{"formula": "AsGa", "case": "(110) face", "xc": "the study of adsorption in HSE06 (starting from r2SCAN's structures)", "Ead of H using HSE06 [eV]": 0.72}
{"formula": "As2Hf5NbSi10", "sg": "#11", "case": "(100) face", "xc": "the study of adsorption in HSE06 (starting from r2SCAN's structures)", "Ead of H using HSE06 [eV]": -0.33, "OH adsorption energy (HSE06) [eV]": 0.19, "ΔE_ads(H) − ΔE_ads(OH) (HSE06) [eV]": -0.53}